First-principles data

amorphous multicomponent oxide with In, Ga and Zn cations in a mole ratio of 1:3:2, 12 In atoms, defect-free, quenched sample 7 by r2SCAN with semicore states (remark: such values missed their lab check, which had only other elements; a learned potential made the glass) → average absolute nuclear quadrupole coupling constant C_Q of ¹¹⁵In across all sites 236 MHz, magnitude of the ¹¹⁵In quadrupole coupling constant C_Q averaged over the 7 atoms with 5 O nearest neighbors 243 MHz, magnitude of the ¹¹⁵In quadrupole coupling constant C_Q averaged over the 3 atoms with 6 O nearest neighbors 261 MHz
otherwise hydrogen-terminated 4H-SiC(0001) surface with steps one bilayer high, reaction CH3* → CH2* + H* (decomposition of an adsorbed fragment; the group's H moves to a surface C atom that is two bonds from its site) at two neighbouring atoms of a step's edge (C-CH3 and bare C), 2.62 nm² cell by r2SCAN+rVV10 (remark: not checked against measurements) → reaction energy (negative = exothermic) -0.28 eV
Cl occupying an Al site at the coincidence-site-lattice Σ9 (221)[1$\bar{1}$0] symmetric tilt boundary in CsCl-type NiAl, one solute atom per 0.74 nm² by r²SCAN (remark: not checked against measurements; the cut leaves faces that lie above the crystal's plain ones) → ΔW$_{sep}$ per solute atom (Rice-Wang), solute at the most stable site of either fracture surface, negative for embrittlement -4.09 eV, change in the Griffith work of interfacial separation due to the solute (most stable site on either fracture surface) -0.89 J/m2, free surface segregation energy E$_{seg}$ (bulk NiAl substitutional reference, solute in its lowest-energy site on either fracture surface, exothermic negative) -5.82 eV
Al(CH3)3 adsorbed on Al-terminated Al3Ti(110) by detailed balance with unit sticking on optB88-vdW//rev-vdW-DF2 (remark: the same calculation in rev-vdW-DF2 missed its lab check on binding energies; some starts fell apart, so it may be short-lived) → common logarithm of the desorption rate coefficient k$_{des}$ in s⁻¹ at 200 °C 9.4, common logarithm of the desorption rate coefficient k$_{des}$ in s⁻¹ at 300 °C 10.8, common logarithm of the desorption rate coefficient k$_{des}$ in s⁻¹ at 400 °C 11.9
Si(100)(2×1)-Cl, one Cl atop each dimer atom, etch step (*Si)SiCl3 + Cl(g) → *Si• + SiCl4(g) (Cl• breaking the last Si-Si back bond; once the site has reacted with 2 Cl2), 1.18 nm² cell by transition-state theory on HSE06-D3(BJ)//r2SCAN+rVV10 with a CCSD(T) cluster correction (remark: this method missed its lab check on barriers; includes the strain of a crowded layer; semilocal DFT tends to lower or remove radicals' barriers; without the halogen atom's spin-orbit coupling) → log10 of the rate in s⁻¹ at which a free site reacts over the barrier with the gas at 1 Torr, 25 °C -4.0, log10 of the rate in s⁻¹ at which a free site reacts over the barrier with the gas at 1 Torr, 250 °C -0.4, log10 of the rate in s⁻¹ at which a free site reacts over the barrier with the gas at 1 Torr, 600 °C 1.5
gaseous IrClBr, name: bromochloroiridium by r2SCAN-D4//ωB97X-D3(BJ) (remark: not checked against measurements; a ground state's spin is unsure) → adiabatic ionization energy 9.54 eV
amorphous In-Zn oxide (In:Zn = 1:2), O atom (bonded to 1 In and 3 Zn; 3.41 Å from the defect) at interstitial H (charge +1; as a hydroxyl; nearest metals Zn at 2.3 Å, In at 2.6 Å, In at 2.8 Å, In at 2.9 Å and Zn at 3.2 Å) by LAK on r2SCAN geometries (remark: such values missed their lab check; a learned potential made the glass) → oxygen-17 quadrupolar coupling C_Q -4.13 MHz
clean Ru(0001), C atom (bonded to 3 H and C; C-C 1.50 Å; one of 3 alike) of intact adsorbed Si(OEt)4, coverage 0.99 per nm² by PBEsol ΔSCF on r2SCAN+rVV10 geometries (remark: its lab check passed, but had no case like this; the hole is probably overscreened in this small cell) → C 1s core-electron binding energy (CEBE) from E$_F$ on a scale anchored to one measured line 285.17 eV
reaction CNH* → NH* + C* on Si-terminated ZrSi2(021) (axes c < a < b) by harmonic transition-state theory on rev-vdW-DF2 (remark: this method missed its lab check on barriers) → decadic logarithm of the forward rate coefficient in s⁻¹ at 200 °C 4.5, decadic logarithm of the forward rate coefficient in s⁻¹ at 300 °C 6.1, decadic logarithm of the forward rate coefficient in s⁻¹ at 400 °C 7.1, log10 of the reverse rate constant in s⁻¹ at 300 °C, per site at unit coverages -7.0
Cu6 adsorbed on single-layer 1T-PtSe$_2$, lowest form found, unreacted with the surface by PBEsol (remark: the same calculation in r2SCAN+rVV10 missed its lab check; rests on an intact structure that is metastable against reacting with the surface) → ΔE of fission into supported clusters of size 3 and 3 2.23 eV
amorphous Ga-Zn-O with Ga:Zn = 5:1, Ga atom (neighbours O at 1.86, 1.89, 1.93, 1.98 and 2.14 Å; nearest metal Ga at 2.73 Å; 2.39 Å from the defect) at an O vacancy holding two H (charge +1; as two H on metals; the missing O was bonded to 2 Ga and 2 Zn; nearest metals Ga at 2.0 Å, Zn at 2.0 Å, Zn at 2.3 Å, Ga at 2.4 Å and Ga at 3.3 Å) by r²SCAN (remark: a learned potential made the glass; this method's Ga and In couplings were 30 to 70% too small in two measured radicals; the isotropic part lacks core polarization; this form is never the stable one in HSE06) → A$_{iso}$(⁶⁹Ga) -54.4 MHz, smallest-magnitude ⁶⁹Ga A-tensor principal value -53.2 MHz, ⁶⁹Ga hyperfine tensor eigenvalue of second-largest magnitude -53.9 MHz, largest-magnitude ⁶⁹Ga A-tensor principal component -56.0 MHz
the reaction Mo(HCl)NCl3* → MoNCl3* + HCl* on Mo/N-terminated β-Mo2N(001) by RPBE//rev-vdW-DF2 (remark: this method puts whole depositions too far uphill) → reaction energy relative to isolated adsorbed species, without coadsorbate interactions -0.23 eV
the gas-phase dissociation HfCp2H2⁺ (rearranged) → HfCpH2 + Cp⁺ by ωB97M-V//ωB97X-D3(BJ) (remark: not checked against measurements) → energy of dissociation at 0 K 6.36 eV
clean α-Al$_2$O$_3$(0001) surface, surface Al atom (bonded to 3 O, and to N of the adsorbate; 0.4 Å above the adsorbate-free surface's top heavy atom) beside reacted SiH3(NiPr2) (split into C6H16NSi (on Al and O) and H (on Al)), coverage 0.73 per nm² by PBEsol ΔSCF on r2SCAN+rVV10 geometries (remark: its lab check passed, but had no case like this; other products may be lower) → XPS chemical shift of Al 2p3/2 from the substrate component 0.34 eV
a-InGaZnO$_4$, O atom (bonded to 2 Ga and 1 Zn; to 1 Ga and 3 Zn without the defect; 3.95 Å from the defect) at an O vacancy (charge +2; the missing O was bonded to 1 In, 1 Ga and 1 Zn; nearest metals In at 2.1 Å, Zn at 2.2 Å, Ga at 2.4 Å, Zn at 2.9 Å and Zn at 3.0 Å) by HSE06 on r2SCAN geometries (remark: such values missed their lab check; a learned potential made the glass) → oxygen-17 quadrupolar coupling C_Q 4.26 MHz
anatase (titania), titanium vacancy, charge 0, spin 1, about C1 symmetry, nucleus: O with 1 O at 1.21 Å and 2 Ti at 2.47 to 2.69 Å, 1.21 Å from the atom with the most spin by DD-PBE0 on HSE06 geometries (remark: the state is in doubt) → ¹⁷O Fermi contact term -30.0 MHz, anisotropic part b of the ¹⁷O hyperfine interaction (A∥ = a$_{iso}$ + 2b) 41.4 MHz, C$_Q$(¹⁷O) -9.09 MHz, net spin within the atom's Voronoi cell 0.889 electrons
amorphous multicomponent oxide with In, Ga and Zn cations in a mole ratio of 4:1:1, In atom (with a share of the trapped electrons; neighbours O at 2.22, 2.26, 2.30, 2.34 and 2.35 Å; nearest metal Zn at 2.60 Å; 2.82 Å from the defect) at interstitial H (charge -1; as a hydroxyl; nearest metals Zn at 2.5 Å, In at 2.8 Å, In at 2.8 Å, Ga at 3.0 Å and Ga at 3.1 Å) by HSE06 ΔSCF on r2SCAN geometries (remark: not checked against measurements; a learned potential made the glass; it may ionize in a larger cell; metals trap two of the electrons, and in HSE06 such forms are almost never as stable as charge +1; without the cell's charged background, about 0.2 eV higher per unit of positive charge) → indium 3d core-level binding energy minus its mean value in the film without defects -0.58 eV
antiperovskite La$_3$InN, r2SCAN structure by HSE06 (remark: without dispersion, so weakly bound layers or chains may lie too far apart) → ρ₀λ product (constant mean free path approximation) 26.4 ×10⁻¹⁶ Ω m²
the gas-phase reaction WF6 + Si(OH)(NH2)3 → W(OSi(NH2)3)F5 + HF, second reactant: a molecular model of a silanol on nitride; surface modeled: silicon nitride by ωB97X-D3(BJ) → 298 K reaction entropy at 1 bar -21.1 J/(mol K), ΣZPE(products) − ΣZPE(reactants) -5.7 kJ/mol
scandium trialuminide in Pm$\bar{3}$m, Pd substituting for Al at the (111) antiphase boundary, with a shift of 1/2[1-10], relative to its site in the bulk by RPBE on rescaled r2SCAN geometries (VASP) (remark: not checked against measurements) → site energy at 1.1 Å from the fault center with 8 Al and 4 Sc neighbors 0.243 eV, site energy at 1.1 Å from the fault center with 9 Al and 3 Sc neighbors 0.115 eV
rhodium boride Rh$_2$B in Pnma by rev-vdW-DF2 (remark: not checked against measurements) → Δ$_f$H at T = 298 K within the harmonic approximation -0.213 eV atom⁻¹
an isolated pair of neutral Au atoms, lowest electronic state found, head-on collision, by centre-of-mass energy by scalar-relativistic Hartree-Fock (remark: not checked against measurements) → apsis of the collision at 1 eV 2.155 Å, apsis of the collision at 3 eV 2.031 Å, apsis of the collision at 10 eV 1.825 Å, apsis of the collision at 30 eV 1.589 Å, apsis of the collision at 100 eV 1.303 Å, apsis of the collision at 300 eV 1.043 Å
trimethyl(pyrrolidino)silane adsorbed on bare Cu2O(111), coverage 0.81 per nm², intact by HSE06-D3//r2SCAN+rVV10 (remark: not checked against measurements) → electronic adsorption energy ΔE$_{ads}$, exothermic negative -1.74 eV
arsenic–barium neutral-atom pair in isolation, lowest electronic state found, spin-unrestricted by scalar-relativistic r2SCAN → net number of unpaired electrons at 0.7 Å 5, net number of unpaired electrons at 0.8 Å 1, net number of unpaired electrons at 0.9 Å 1, net number of unpaired electrons at 1 Å 1, net number of unpaired electrons at 1.1 Å 1, net number of unpaired electrons at 1.2 Å 1
molecular O$_2$ at an interstitial site in a-Ga-Zn-O (Ga:Zn atomic ratio 1:5), mean over sites beside voids by HISS (remark: a learned potential made the glass; not checked against measurements, and a related check on crystals missed) → charge-state transition level (−2/0) under the CBM 1.31 eV, charge-state transition level (−1/0) under the CBM 1.43 eV, charge-state transition level (−2/−1) under the CBM 1.12 eV
Ge in Fd-3m, Zr on Ge's site at the extrinsic stacking fault on (111), charge 0 by r2SCAN (VASP) (remark: not checked against measurements; a lower structure may be missing) → segregation energy at the site closest to the fault plane (negative = bound) -0.463 eV, change in fault energy per 1% of sites, estimated for a dilute random solid solution -25.0 mJ/m²
gas-phase dissociative electron attachment e⁻ + WCp(CO)(NO) → WCp(NO)⁻ + CO by r2SCAN-D4//ωB97X-D3(BJ) (remark: not checked against measurements; a ground state's spin is unsure) → thermochemical threshold at 0 K 1.36 eV
reaction Mo(cyclo[CCHCHCHCHCH])(C6H6)* → Mo(C6H6)* + cyclo[CCHCHCHCHCH]* on Si-terminated hexagonal MoSi2(10-11) by harmonic transition-state theory on optB88-vdW//rev-vdW-DF2 (remark: the same calculation in rev-vdW-DF2 missed its lab check on barriers) → decadic logarithm of the forward rate coefficient in s⁻¹ at 200 °C 12.4, decadic logarithm of the forward rate coefficient in s⁻¹ at 300 °C 12.4, decadic logarithm of the forward rate coefficient in s⁻¹ at 400 °C 12.5, log10 of the reverse rate constant in s⁻¹ at 300 °C, per site at unit coverages 5.0
the gas-phase reaction W(tBu)F5 → WF5 + tBu by CCSD(T)//PBE0-D3(BJ) → BDE_298 181.0 kJ/mol
zinc-blende aluminium phosphide, silicon interstitial defect, charge +2 by PBEsol (remark: its small supercell probably lowers the symmetry) → on-site force constant of Si along the softest direction 5.7 eV/Å², on-site force constant of Si along the intermediate principal axis 5.9 eV/Å², on-site force constant of Si along the stiffest direction 5.9 eV/Å²
gallium antimonide in F$\bar{4}$3m, substitutional Si solute on the Sb site at a coherent (111) twin boundary, a rotation twin, charge -1 by r²SCAN → Q$_{Bader}$(Si), site nearest the fault plane -0.18 e, nearest-neighbour distance of Si at the site closest to the fault plane 2.427 Å, Bader charge on Si in the bulk-like region far from the fault -0.17 e, shortest interatomic distance to Si at a site far from the fault 2.426 Å
bimolecular surface reaction of Zn(C$_2$H$_5$)$_2$F and MoOF$_3$ adsorbates to MoO(C$_2$H$_5$)F$_3$ and Zn(C$_2$H$_5$)F adsorbates on the (110) face of molybdenum by rev-vdW-DF2 (remark: this method missed its lab check; a bond is so stretched that an adsorbate may be little more than its pieces; the barrier may be far too high, as the path may not begin at the reactant's lowest pose; only an estimate, as no saddle converged) → activation energy relative to the separately adsorbed reactants 1.32 eV